Computed values

Zn₂SeTe (space group Pmmn, #59) / hybrid DFT (HSE06) (remark: doubtful: it includes the strain energy of another functional's geometry) / formation energy -0.39 eV per atom
Mg₂HgZn₂Se₅ (space group I4̄m2, #119) / r2SCAN-L / calculated minimum vertical band gap 1.236 eV
Pb2AuO2I (space group R-3m) / DFT (r2SCAN) / formation energy -0.83 eV per atom
InAu₂Al₂P₅ (space group C222₁, #20), lattice fixed to that of InGa₂Al₂P₅ / DFT (r2SCAN) / calculated energy band gap 0.00 eV